First-principles data

Compound; System; Theory; Remark; Result
the reaction CCHC* → CHC* + C* on Ru(10-15); -; r2SCAN+rVV10//rev-vdW-DF2; the same calculation in rev-vdW-DF2 missed its lab check; transition-state energy relative to the adsorbed reactant 0.79 eV
the reaction Al(acac)(CH3)* → Al(acac)* + CH3* on Mo(321); acac: acetylacetonate; RPBE//rev-vdW-DF2; -; transition-state energy relative to the adsorbed reactant 0.24 eV
surface reaction RhH(ads) → Rh(ads) + H(ads) on Rh(111); -; rev-vdW-DF2; this method missed its lab check; transition-state energy relative to the adsorbed reactant 0.23 eV
H atom transfer from adsorbed CH3OH to the Al-terminated Al3Ta(110) surface, leaving CH3O*; -; r2SCAN+rVV10//rev-vdW-DF2; the same calculation in rev-vdW-DF2 missed its lab check; "transition-state energy relative to the adsorbed reactant 0.55 eV; Ea,app (from the gas-phase reactant) -0.28 eV"
surface reaction H2O_ad → OH_ad + H_ad on Si-terminated CoSi2(111) in the presence of 10.8 coadsorbed O per nm²; 1.12 nm² of surface per periodic cell; r2SCAN+rVV10//rev-vdW-DF2; "the same calculation in rev-vdW-DF2 missed its lab check on clean surfaces' barriers; the surface itself rearranges; the layer rearranges into a lower form than its reference; the layer has a lower arrangement that the search missed; the barrier may be too high, as the path starts above the reactants' lowest state; counts from the reactant's rearranged layer; the top may be too high, as its layer is in a higher form than the reactant's; may include a further rebuilding of the surface"; transition-state energy relative to the adsorbed reactant 1.66 eV
loss of a C atom from CC(O)O* to the Ir(211) surface, leaving CO2* + C*; -; r2SCAN+rVV10//rev-vdW-DF2; the same calculation in rev-vdW-DF2 missed its lab check; transition-state energy relative to the adsorbed reactant 1.13 eV
NHN* → NH* + N* on Ni(111); -; RPBE//rev-vdW-DF2; -; transition-state energy relative to the adsorbed reactant 0.89 eV
H atom transfer from adsorbed RuO(OH) to the Al-terminated RuAl(100) surface, leaving RuO2*; -; RPBE//rev-vdW-DF2; -; transition-state energy relative to the adsorbed reactant 1.11 eV